{"compound": "Mg3PdP2", "space_group": "P-4m2, no. 115", "system": "(201) facet", "method": "r2SCAN", "remark": "may be polar", "E_surf [J m-2]": 0.69}
{"compound": "PdPt2Te3", "space_group": "P6_3/mmc, no. 194", "system": "(21-30) facet", "method": "r2SCAN+rVV10", "E_surf [J m-2]": 0.67}
{"compound": "Sr2MgTeO6", "space_group": "C2/m, no. 12", "system": "(10-1) facet", "method": "r2SCAN", "E_surf [J m-2]": 1.38}
{"compound": "Be4Pd2Se5S", "space_group": "P-4m2", "system": "(100) surface", "method": "r2SCAN", "E_surf [J m-2]": 0.69}
{"compound": "Ba2ZnN2", "space_group": "I4/mmm, no. 139", "system": "(110) facet", "method": "r2SCAN", "E_surf [J m-2]": 0.42}
{"compound": "Bi3TaO7", "space_group": "Cmcm, no. 63", "system": "(001) facet", "method": "r2SCAN", "remark": "perhaps lowered by a distortion", "E_surf [J m-2]": 0.56}
{"compound": "HgGaAlSiAs4", "space_group": "P222, no. 16", "system": "(210) facet", "method": "r2SCAN", "E_surf [J m-2]": 0.65}
{"compound": "P4S6", "space_group": "P2_1/c, no. 14", "system": "(110) facet", "method": "r2SCAN+rVV10", "E_surf [J m-2]": 0.15}
{"compound": "orthorhombic SrSnO3", "space_group": "Pnma", "system": "(112) surface", "method": "r2SCAN", "E_surf [J m-2]": 1.40}
{"compound": "WC-type ZrTe", "system": "(10-11) facet", "method": "r2SCAN+rVV10", "E_surf [J m-2]": 1.33}
{"compound": "Hf2ZrB4", "space_group": "Immm, no. 71", "system": "(010) facet", "method": "r2SCAN", "E_surf [J m-2]": 2.11}
{"compound": "rock-salt GaTe", "system": "(311) facet", "method": "r2SCAN+rVV10", "E_surf [J m-2]": 0.51}
{"compound": "ZrTi3N3", "space_group": "Cm, no. 8", "system": "(201) facet", "method": "r2SCAN", "E_surf [J m-2]": 1.91}
{"compound": "Cs4Ba3Bi(CO3)4SeF3", "space_group": "Pmm2, no. 25", "system": "(010) facet", "method": "r2SCAN+rVV10", "E_surf [J m-2]": 0.43}
{"compound": "Ta2VB2", "space_group": "P4/mbm, no. 127", "system": "(221) facet", "method": "r2SCAN", "E_surf [J m-2]": 3.77}
{"compound": "MgAl2Te4", "space_group": "I-4, no. 82", "system": "(102) facet", "method": "r2SCAN+rVV10", "E_surf [J m-2]": 0.56}